First-principles data

[HSE06+D3(BJ)] W_Hf near the interface of monolayer WSe2 capped with amorphous HfO2, interface 1, depth 1.8 Å into a-HfO2, 5 oxygen neighbors (remark: one site in one model; one charge is only metastable; includes a wider rearrangement of the stack; not converged with the cell's size; this method missed its lab check): vertical level above valence band of monolayer WSe2 (charge -2 to -1) = 0.86 eV, relaxation energy after the vertical transition (charge -2 to -1) = 0.90 eV, mass-weighted displacement ΔQ between the charge states (-1/-2) = 3.9 amu^½ Å
[HSE06+D3(BJ)] an O vacancy near the interface of amorphous Al2O3 on monolayer WSe2, 4.3 Å into the amorphous Al2O3 from interface 2, at a site bonded to 3 Al (remark: one site in one model; one charge is only metastable; includes a wider rearrangement of the stack; the defect moves or rebonds away from this site; not converged with the cell's size; a lower structure may be missing; this method missed its lab check; includes rebonding): vertical level above valence band of monolayer WSe2 (charge +1 to +2) = -0.33 eV, relaxation energy after the vertical transition (charge +1 to +2) = 3.32 eV, mass-weighted displacement ΔQ between the charge states (+2/+1) = 7.9 amu^½ Å